DFT results

Calculations on a sheet of WO2Cl2 (Cc, #9) (3 layers) with HSE06 hybrid DFT yield an electron affinity χ of 5.7 eV.
Calculations on indium at the zinc position (In_{Zn}) in ordered Mg0.5Zn0.5O (P3m1, #156) (1 in 9) with r²SCAN+D3(BJ) (remark: doubtful: it includes the strain energy of another functional's geometry) yield a substitutional energy of 1.4 eV.
Calculations on a (100)-oriented surface of Ag2ZnIn (I4/mmm, #139) (6.2 Å film) with HSE06 hybrid DFT yield a workfunction of 4.1 eV.
Calculations on a (100)-oriented surface of ZrMo4 (I4/m, #87) (3.6 Å film) with HSEsol yield an electronic density of states near the Fermi level (within about 0.2 eV) of 0.757 states/eV per atom.
Calculations on FrOsF6 (R-3, #148) with DFT (PBEsol) yield an elastic stiffness c44 of 2.87 GPa, a highest spin magnetic moment among all atomic sites of 1.588 Bohr magnetons, a Voigt-Reuss-Hill Poisson ratio ν_VRH of 0.244, a v_L (polycrystal) of 1.642 km/s, a transverse wave speed c_T in a polycrystalline solid of 0.956 km/s and a Θ_D (elastic) of 117.7 K.
With DFT (PBEsol), we obtain for a (11-20)-oriented surface of FeCoPtNi (R3m, #160) (3.9 Å film) a workfunction of 4.8 eV.
Calculations on a (11-20)-oriented surface of ordered In0.2Ga0.8P0.2Sb0.8 (R3m, #160) (4.3 Å film) with r²SCAN+SOC yield an electron affinity χ of 3.8 eV.
With HSE06 hybrid DFT, we obtain for copper at the magnesium position (Cu_{Mg}) in wolframite-type MgWO4 (1 in 4) a substitutional energy of 5.0 eV.
Calculations on Ca2MnPd9 (P4/mmm, #123) with DFT (PBEsol) yield an electronic density of states near the Fermi level (within about 0.4 eV) of 0.824 states/eV per atom, a spin polarisation of the electronic states near the Fermi level of -0.24 % and a highest spin magnetic moment among all atomic sites of 3.865 Bohr magnetons.
Calculations on neutral antisite molybdenum on the titanium sublattice (Mo_{Ti}) in TiMo3S6Se2 (Pmm2, #25) (48-atom cell, from the pure elements) with r²SCAN+D3(BJ) yield an energy of formation of 0.7 eV.
With PET-OMat-S (machine-learned potential), we obtain for the (11-20) surface of GdCuGe (P63/mmc) (8.4 Å film) a surface energy γ of 1.4 J/m2.
Calculations on a (100)-oriented surface of AlTiTaO6 (P4_2nm, #102) (9.2 Å film) with r2SCAN meta-GGA yield a VBM depth below vacuum of 8.2 eV.